{"formula": "GaCl2", "sg": "No. 52", "xc": "r2SCAN+rVV10", "elastic stiffness constant C44 [GPa]": 4.2, "elastic stiffness constant C55 [GPa]": 5.7, "elastic stiffness constant C66 [GPa]": 10.7}
{"formula": "Ti4GeC2Sb", "sg": "No. 187", "xc": "r²SCAN", "number of 2p electrons per carbon atom in filled states": 3.4, "occupied C 2p band center relative to the Fermi level [eV]": -3.72, "number of 5s electrons per antimony atom in filled states": 1.6, "occupied Sb 5s band center relative to the Fermi level [eV]": -10.35, "number of 5p electrons per antimony atom in filled states": 3.5}
{"formula": "C8H9NO2", "sg": "P21/c", "xc": "r2SCAN + spin-orbit coupling", "valence-band spin splitting Δv [meV]": 0.00, "linear-in-k valence-band spin-splitting parameter [eV Å]": 0.00, "conduction-band spin splitting Δc [meV]": 0.00, "spin-splitting parameter α of the conduction band [eV Å]": 0.00}
{"formula": "Cu2MnZr8(PO4)12", "sg": "P-1", "xc": "r2SCAN+U", "energy above hull (E_hull) [meV per atom]": 12, "density [g/cm3]": 3.36}
{"formula": "Ni5Zn2AlB2", "sg": "No. 127", "xc": "r²SCAN", "free-carrier plasma frequency [eV]": 3.91, "rms electron group velocity at EF [×10⁵ m/s]": 3.56, "λ × ρ0 [×10⁻¹⁶ Ω m²]": 12.9, "min. plasma freq. [eV]": 3.00, "largest principal plasma frequency [eV]": 5.29, "resistivity scaling figure of merit ρλ for the best axis [×10⁻¹⁶ Ω m²]": 7.77}
{"formula": "KLi6ZrO6", "sg": "R-3m", "xc": "HSE", "calculated energy gap for one spin direction [eV]": 6.53}
{"formula": "VMo2Si", "sg": "No. 40", "xc": "r²SCAN", "ρλ along the worst axis [×10⁻¹⁶ Ω m²]": 13.7}
{"formula": "CaGa2", "sg": "No. 74", "xc": "r²SCAN", "optical reflectivity R at 450 nm [%]": 63, "optical reflectivity R at 550 nm [%]": 57, "optical reflectivity R at 633 nm [%]": 54, "optical reflectivity R at 650 nm [%]": 53}